First-principles data

According to r²SCAN+SOC, a neutral C vacancy (V_C) (next to 2 Nb, 3 Ta and 1 Ti) in Ta₃Nb₂TiC₆ (space group #2) (24-atom supercell) has an electronic DOS in a window of about ±0.4 eV centered on the Fermi energy of 0.316 states/eV per atom.
At the r²SCAN+D3(BJ) level, an ultrathin sheet of NbS₂F₂ (space group #2) (number of layers: 2) shows a cleavage energy of 0.30 J/m^2.